Computed values

## single interstitial Ni atom in a-Y2O3, net charge -1, Fermi energy at midgap, cell average over ground-state sites
DFT-r2SCAN results
remark: not checked against measurements; a learned potential made the glass; charge or spin leaves the guest in some cells; the glass settled further in some cells
heat of solution relative to bulk Ni: 2.94 eV
solution energy relative to an isolated Ni atom: -1.65 eV

## IrO2 (P4_2/mnm, No. 136), Ti replacing Ir (Ti_{Ir}), rich limits from the elemental reference phases or the onset of spontaneous vacancy formation, neglecting secondary compound phases
optB86b-vdW on r2SCAN geometries results
remark: not checked against measurements
defect formation energy of dissolved Ti, Ir-rich chemical potentials, bulk Ti reference: -6.44 eV
defect formation energy of dissolved Ti, O-rich chemical potentials, bulk Ti reference: -9.28 eV